DFT-LDA run on GaSiGe2 (space group P1), P1 ordering, 62% unlike pairs finished: energy relative to the P2 order = -1.915 meV/atom